Computed values

[r2SCAN] amorphous InGaZnO4 (cooled at 3 K/ps), O atom (bonded to 3 In and 1 Zn; 3.45 Å from the defect) at interstitial H (charge +1; as a hydroxyl; nearest metals Zn at 2.4 Å, Zn at 2.5 Å, In at 2.6 Å, Ga at 2.9 Å and In at 3.0 Å) (remark: not checked against measurements; a learned potential made the glass; includes a lasting rearrangement of the glass; without the cell's charged background, about 0.2 eV higher per unit of positive charge; with the core hole its sign may differ): initial-state O 1s core-level shift (CLS) from the mean O binding energy in the defect-free film = -0.10 eV, initial-state O 1s core-level shift (CLS) from the same atom's binding energy in the pristine structure = 0.13 eV